First-principles data

When Hg3Zn3Se3Te2S in P31m is calculated with r2SCANh (remark: doubtful: it includes the strain energy of another functional's geometry), the energy of mixing from HgZnSeTe and HgZnSeS in the P3m1 structure is -7.894 meV/atom.